C6H10Br2HgN2S4 in P-1, at 3 GPa by HSE06+D3 → maximum first-shell bond length around hydrogen 1.093 Å, dilatation ΔV/V -15.77 %
trigonal LaLi₃As₂ in P3̄m1 by r2SCAN → enthalpy of formation -1.21 eV atom⁻¹
TaV2Nb2Si10 in I4/mmm, at 7.5 GPa by r2SCAN → mean atomic volume 13.3 Å^3/atom
rutile VO2 in P42/mnm, +1.2% uniaxial strain along [110] by r2SCAN → net spin moment 0.33 μB per atom